Within hybrid DFT (HSE06), antiferroelectric sodium cyanide is found to have a computed energy gap of 6.88 eV. Within PET-OMat-S (machine-learned potential), the (010) surface of Ga2V2O7 (C2/m) (8.5 Å film) is found to have a surface formation energy of 0.74 J/m^2. As3 In6 P2 Sb1 (Pmm2, No. 25) was studied in CAM-B3LYP, where its computed energy gap equals 2.34 eV. Within BEEF-vdW, the v_Sn (q = 0) defect in Rh5 Sn1 (Cmmm, No. 65) (supercell size: 36 atoms, chemical potential limit: Rh-rich) (remark: doubtful: it includes the strain energy of another functional's geometry) is found to have a ΔEf of 1.79 eV. Within AM05, the F_O defect (site 11 of 14) in lanthanum pyrosilicate (P1, No. 1) (1 in every 28 substituted) (remark: doubtful: it includes the strain energy of another functional's geometry) is found to have a substitution energy E_sub of 2.33 eV. The Bi_Mg defect (6-fold site) in Mg2 Mo3 O8 (P63mc, No. 186) (1 in every 4 substituted) was studied in DFT (r2SCAN) (remark: doubtful: this method may have relaxed the cell to another structure than the given one), where its a-axis length equals 5.764 Å, its length of lattice vector c equals 10.87 Å, its avg. dopant–NN distance (6 neighbors) equals 2.357 Å and its ΔV/V (per-atom volumes) equals 5.562 %. The (110) surface of rock-salt ZnO (Fm-3m) (4.5 Å film) was studied in HSE03, where its electron affinity χ equals 5.28 eV. Measurements on ZnO (P63mc) find an electron affinity of 4.2 eV. Within hybrid DFT (HSE06), the (010) facet of Al4 Mg2 Sr3 (C2/m, No. 12) (slab thickness = 4.8 Å) (remark: doubtful: it includes the strain energy of another functional's geometry) is found to have a surface formation energy of 0.56 J/m^2. Within RS-DDH, the S_Ni (q = 0) defect (site 2 of 2) in Cs2 Ni3 S4 (Fmmm, No. 69) (periodic cell with 36 atoms) is found to have a computed maximum bandgap in the neighbourhood of the Fermi energy of 2.528 eV and a computed energy gap between occupied and unoccupied states of 2.528 eV. Within hybrid DFT (HSE06), the In_B defect in B1 Ga2 P3 (Cm, No. 8) (1 in every 6 substituted) is found to have a computed maximum bandgap in the neighbourhood of the Fermi energy of 1.735 eV and a computed energy gap between occupied and unoccupied states of 1.735 eV. The Zn_Fe defect in Co1 Fe1 Ni1 Pd1 (P4mm, No. 99) (1 in every 8 substituted) was studied in DFT (r2SCAN), where its D(E) averaged from about 0.4 eV below to about 0.4 eV above EF equals 0.701 states/eV per atom, its spin polarization near the Fermi level equals -58.82 %, its cell spin magnetic moment equals 45.09 Bohr magnetons and its largest atomic spin magnetic moment equals 3.148 Bohr magnetons. F1 Mo1 O4 P1 (C2/c, No. 15) was studied in DFT (r2SCAN), where its net magnetic moment μ equals 0.29 μ_B/atom. NbSnS3Se (Pm) was studied in DFT (LDA), where its D(E) averaged from about 0.4 eV below to about 0.4 eV above EF equals 0.339 states/eV per atom. Zr3Se2 (Fmmm) was studied in GFN1-xTB (tight binding) (remark: doubtful: it relaxed to a cell whose proportions differ from the given one's by over 8%), where its mean atomic volume equals 24.1 Å^3/atom. Cd2 In1 Na1 S4 (Cm, No. 8) was studied in MS0, where its mean atomic volume equals 26.1 Å^3/atom. The S_Te defect in Se3 Te1 Zn4 (Pmm2, No. 25) (1 in every 4 substituted) was studied in r²SCAN+D3(BJ), where its substitution energy E_sub equals -0.80 eV.